Calculated properties

Q: What does DFT-HSE06 give for cubic CoK3N6O12 in Fm-3?
A: The theoretical smallest direct gap is 4.55 eV and the theoretical SOC-corrected band gap is 4.55 eV.